{"formula": "RbCsS", "sg": "No. 166", "xc": "DFT (r2SCAN)", "remark": "doubtful", "hole mass (harmonic mean over directions) [m_e]": 2.778}
{"formula": "V₂RbCsN₄", "sg": "No. 216", "xc": "SCAN", "remark": "doubtful", "hole mass (harmonic mean over directions) [m_e]": 0.281}
{"formula": "Al3BN2P2", "sg": "P-4m2", "xc": "DFT (r2SCAN)", "remark": "doubtful", "hole mass (harmonic mean over directions) [m_e]": 0.436}
{"formula": "PdYLiSi", "sg": "No. 216", "xc": "DFT (PBEsol)", "hole mass (harmonic mean over directions) [m_e]": 0.279, "shear modulus (Hill average) [GPa]": 44.22, "Young's modulus (Hill average) [GPa]": 116.2, "elastic constant C11 [GPa]": 149.5, "elastic constant C12 [GPa]": 81.25}
{"formula": "AsFCl2", "sg": "Cm", "xc": "DFT-LDA", "remark": "doubtful: it relaxed to a cell whose proportions differ from the given one's by over 8%", "hole mass (harmonic mean over directions) [m_e]": 1.723}
{"formula": "Rb₄Cs₂OTe₂", "sg": "No. 12", "xc": "DFT (PBEsol)", "remark": "doubtful", "hole mass (harmonic mean over directions) [m_e]": 3.583}
{"formula": "Al₃Ga₂InP₆", "sg": "No. 115", "xc": "EV93", "hole mass (harmonic mean over directions) [m_e]": 0.342}
{"formula": "LaSr₂NaS₄", "sg": "No. 10", "xc": "mBJ", "hole mass (harmonic mean over directions) [m_e]": 1.284}
{"formula": "Cd₄Br₅Cl₃", "sg": "No. 6", "xc": "rVV10", "remark": "doubtful", "hole mass (harmonic mean over directions) [m_e]": 1.882}
{"formula": "K₂FCl", "sg": "No. 166", "xc": "TASK", "remark": "doubtful", "hole mass (harmonic mean over directions) [m_e]": 2.720}
{"formula": "BiCs₄AsSb₄", "sg": "No. 42", "xc": "DFT (PBEsol)", "remark": "doubtful: the gap is so narrow that the bands may be inverted", "hole mass (harmonic mean over directions) [m_e]": 0.386}
{"formula": "Cs3NaAu4", "sg": "Pm-3m", "xc": "DFT (r2SCAN)", "hole mass (harmonic mean over directions) [m_e]": 0.481}
{"formula": "NaMgCuF6", "sg": "P312", "xc": "DFT-LDA", "remark": "doubtful", "hole mass (harmonic mean over directions) [m_e]": 5.798}
{"formula": "In₂Ca₂O₅", "sg": "No. 121", "xc": "HLE16", "hole mass (harmonic mean over directions) [m_e]": 2.362}
{"formula": "MoYN₃", "sg": "No. 40", "xc": "DFT (r2SCAN)", "hole mass (harmonic mean over directions) [m_e]": 0.832}
{"formula": "Cs5AuO2Te", "sg": "P4/mmm", "xc": "OFR2", "remark": "doubtful", "hole mass (harmonic mean over directions) [m_e]": 1.731}